Lu2HfS5 [Cmcm] by DFT-HSE06 => calculated band gap 2.74 eV
Ba2SrZrW2O5N4 [Cc] by r²SCAN+rVV10 => shear elastic modulus 63 GPa, E 164 GPa
GeSe2 [P-3m1] by a learned potential, on a structure that the potential relaxed and DFT didn't => volume after relaxation with a machine-learning interatomic potential instead of DFT 22.33 Å³/atom, MLFF formation energy E_form of the MLFF-optimised structure without DFT re-optimisation -0.193 eV per atom, MLIP energy above competing phases (MLIP-relaxed structure, no DFT relaxation) 133 meV/atom; vs experiment: GeSe2 (phase not stated): formation enthalpy = -93.2 kJ/mol, or -0.32198 eV/atom (298.15 K)
Cs2Cu2SnS4 [Fddd] by DFT-r2SCAN => E_f -0.85 eV per atom